Simulation summary

- isolated neutral Ba–La atom pair, energies in the center-of-mass system, collision at zero impact parameter, lowest state found: scalar-relativistic LDA (remark: not checked against measurements) minimum interatomic separation R_min in a collision at 1 eV 2.289 Å, minimum interatomic separation R_min in a collision at 3 eV 2.165 Å, minimum interatomic separation R_min in a collision at 10 eV 1.938 Å, minimum interatomic separation R_min in a collision at 30 eV 1.672 Å, minimum interatomic separation R_min in a collision at 100 eV 1.341 Å, minimum interatomic separation R_min in a collision at 300 eV 1.026 Å
- a-Al2O3 (7.2 OH/nm²), reaction O-H* + MoO2Cl2 → O-MoO2Cl* + HCl at a full inhibitor layer of (dimethylamino)trimethylsilane (bound by SiMe3(NMe2) + H* → SiC3H9* + C2H7N; 2.7 per nm²), less one molecule per cell,, 1.11 nm² supercell, gas pressure 10 Pa: transition-state theory on optB88-vdW//r2SCAN+rVV10 (remark: not checked against measurements; one patch of a glass that a learned potential made; the slab has a lower form; with estimated vibrations) Arrhenius activation energy of the reaction from the adsorbed state at 400 °C 0.69 eV, log10(k/s⁻¹) from the adsorbed state at 400 °C 8.1, log10 of the rate constant of the reverse reaction in s⁻¹ at 400 °C 9.7, log10(k_des/s⁻¹) of the gaseous product at 400 °C 12.7, log10 of the reaction probability at 400 °C 0.0
- Si(001)-(2×1):H with rebonded SB steps, reaction H* + H* → H2(g) (recombinative desorption) at two neighbouring rebonded atoms at a step's foot (Si-H and Si-H), 4.73 nm² simulation cell: r2SCAN+rVV10 (remark: this method missed its lab check on barriers) ΔE‡ 2.35 eV, backward barrier from the adsorbed products 0.07 eV, overall activation energy, largest rise from any state to a later one, with desorption included 2.35 eV
- a-Ga-Zn-O (cation ratio Ga:Zn = 1:2), Zn atom (neighbours O at 1.90, 1.93, 2.05 and 2.24 Å; nearest metal Ga at 3.17 Å; 2.8 Å from the defect) at interstitial H (charge 0; as H on metal; nearest metals Zn at 1.9 Å, Zn at 1.9 Å, Zn at 2.8 Å, Ga at 2.9 Å and Ga at 3.4 Å): r2SCAN meta-GGA (remark: a learned potential made the glass; the structure isn't a minimum in HSE06; this form is never the stable one in HSE06) s contribution to the local spin moment in the PAW sphere -0.001 electrons, p-projected spin density integrated over the atomic PAW sphere -0.001 electrons, n_d↑ − n_d↓ in the atom's PAW sphere 0.000 electrons
- oxygen vacancy near the a-SiO2/a-InGaZnO4 interface, distance to interface 2 = 3.1 Å, in a-InGaZnO4, nearest neighbors 1 × Ga, 1 × In, 1 × Zn: HSE06 hybrid DFT (remark: one site in one model; a metastable level; the glass itself may hold the carrier; not converged with the cell's size; a lower structure may be missing; this method missed its lab check) ε(+2/+1) − E_VBM, a-InGaZnO4 2.44 eV, thermodynamic transition level (+2/+1), energy below the conduction band minimum of amorphous InGaZnO4 0.18 eV, ε(+2/+1) − E_VBM, a-SiO2 3.61 eV, thermodynamic transition level (+2/+1), energy below the conduction band minimum of amorphous SiO2 3.86 eV
- reaction Ir(Cp)* + O* → Ir* + cyclo[CH(O)CHCHCHCH]* on Ir(211): rev-vdW-DF2 (remark: this method puts whole depositions too far uphill) surface reaction energy ΔE, each adsorbate in its own cell 0.86 eV
- subsurface interstitial F under the Si-terminated C54-TiSi2(111) surface, axes a < b < c, 1.5 F atoms/nm², most stable site 2.15 to 4.3 Å deep: rev-vdW-DF2 (remark: the clean surface is partly reconstructed; a host atom moved far off its site) wavenumber ν̃ of the lowest of three localised fluorine vibrations in a static lattice 229 1/cm, middle of the three vibrational frequencies of F (host atoms fixed) 308 1/cm, F vib. freq. (fixed host, max. of 3 modes) 348 1/cm
- bare Mo(110), C atom (bonded to 2 H and 2 C) of intact adsorbed (2,4-dimethylpentadienyl)(ethylcyclopentadienyl)ruthenium, coverage 0.89 per nm²: RPBE ΔSCF on r2SCAN+rVV10 geometries (remark: its lab check passed, but had no case like this; partly dissociated, with a bond stretched by over 18%; the hole is probably overscreened in this small cell; a charge-transfer final state, so the main line may lie higher) Fermi-referenced C 1s XPS binding energy calibrated to a single measured peak 285.76 eV
- C dangling bond (backed by three Si, a C adatom over a second-layer C) near the interface of SiO2 on the polar faces of 4H-SiC, 0.4 Å deep in amorphous SiO2 measured from interface 1, SiO2 on the (0001) Si face of 4H-SiC: HSE06 hybrid DFT (remark: one site in one model) integrated spin density in charge state -1 0.00 μ_B, nearest-neighbor distance of the C atom, to Si, charge state -1 2.019 Å, IAO atomic charge of C for the defect in charge state -1 -0.96 e
- amorphous InGaZnO4, Ga atom (bonded to 4 O; 3.99 Å from the defect) at interstitial H (charge -1; as H on metal; nearest metals Ga at 1.8 Å, In at 2.0 Å, Zn at 2.3 Å, Ga at 2.9 Å and In at 3.2 Å): LAK on r2SCAN geometries (remark: such values missed their lab check; a learned potential made the glass; usually not the lowest form at this charge; includes a lasting rearrangement of the glass) NQCC C_Q for Ga-71 -13.7 MHz
- a-InGaZnO (In:Ga:Zn = 5:1:6), In atom (bonded to 6 O; 2.72 Å from the defect) at interstitial H (charge -1; as a hydroxyl; nearest metals Zn at 2.4 Å, Zn at 2.5 Å, In at 2.7 Å, Zn at 2.9 Å and Zn at 3.3 Å): r2SCAN meta-GGA (remark: such values missed their lab check, which had only other elements; a learned potential made the glass; it may ionize in a larger cell; metals trap two of the electrons, and in HSE06 such forms are almost never as stable as charge +1) ¹¹⁵In nuclear quadrupole coupling constant (C_Q) -143 MHz, electric-field-gradient (EFG) asymmetry η 0.38
- individual Y atom on free-standing graphene with a pore-6 defect (six atoms of one ring removed) and 6 N substitutionals on the rim sites: r2SCAN+rVV10 (remark: not checked against measurements; the atom falls into the opening, which then holds it; leaving the opening costs more) penetration barrier through the sheet from the landing site 0.00 eV